DFT results

At the r²SCAN on r²SCAN+rVV10 geometries level, a C atom (bonded to 3 H and O) of intact adsorbed MeOH on clean GaN(101̄0) slab (surface coverage 1.01 nm⁻²) (remark: at best metastable, as a reacted form is lower) shows a Bader charge of C (ground state) of 0.38 e, a Bader charge of C (with the core hole, counting its charge) of -0.64 e and an adsorbate's gain of Bader electrons with the core hole (which overstates the charge transfer) of 0.20. At the harmonic transition-state theory on r²SCAN+rVV10//rev-vdW-DF2 level, the reaction Mo(PhEt)2* → Mo(cyclo[C(CHCH3)CHCHCHCHCH])(PhEt)* + H* on Mo(321) precovered with 7.8 O per nm² (1.67 nm² cell, PhEt: ethylbenzene) (remark: the same calculation in rev-vdW-DF2 missed its lab check on clean surfaces' barriers; may be too fast, as any rise to the separated fragments isn't counted) shows a log10 of the reaction probability per collision from the gas (300 °C, if the layer doesn't block it) of 0.0. According to RPBE on r²SCAN geometries, dissolved K in NiSi (Pnma) (rich limits set by the pure elements or spontaneous vacancies, ignoring other compounds) (remark: the same calculation in r2SCAN missed its lab check; this route is in doubt) has an equilibrium activation energy of diffusion by Si vacancies, from its most stable site (Ni-rich) of 0.73 eV and an equilibrium activation energy of diffusion by Si vacancies, from its most stable site (Si-rich) of 1.66 eV. At the rev-vdW-DF2 level, Mg_Sc in ScSi(010) (Sc termination, depth 2.6 Å) (in the c < a < b setting) (remark: this method missed its lab check on pure metals; run without spin, though it may be magnetic; reference state: run without spin, though it may be magnetic) shows a segregation energy (from the like site 4.8 Å deep, negative if this site is favored) of 0.01 eV.